crystal; symmetry; system; method; remark; result
ordered Hf0.5Zr0.5O2; Pc, #7; Y replacing Zr paired with W replacing Hf, ordered alloy, ground-state structure in each charge state; HSE06; "the supercell may bias an open shell's anisotropy; it may have changed its form; not checked against measurements"; transition level above the valence band top at +2% biaxial strain in the (001) plane (+1/0) 3.342 eV
theta-Al2O3; -; O vacancy paired with Ga replacing Al, lowest-energy configuration for each charge state; HSE06; "the supercell may bias an open shell's anisotropy; a charge isn't stable at this strain; not checked against measurements"; transition level above the valence band top at +2% biaxial strain in the (001) plane (0/-1) 6.245 eV